Calculated properties

When the point defect Ni_Al (site 3 of 3) in Ag₄Al₃ (#107) (1 in 15) is calculated with MACE-MPA-0 (machine-learned potential), the ΔE_sub is -0.88 eV.
We ran LDA on TiRu3Al2 (P4/mmm) (remark: doubtful: it includes the strain energy of another functional's geometry) and found that its E_form is -0.71 eV per atom.
We ran GGA-PBEsol on CaNi₂Ga₂(100) surface (#129) (8.2 Å film) and found that its average DOS within approximately ±0.2 eV of the Fermi level is 0.569 states/eV per atom.
When a (101̄1)-oriented surface of geikielite (magnesium titanate) (16.7 Å film) is calculated with HSE, the avg. NN distance rNN is 1.873 Å, the slab thickness between the outermost nuclei is 16.06 Å and the minimum interatomic distance is 1.728 Å.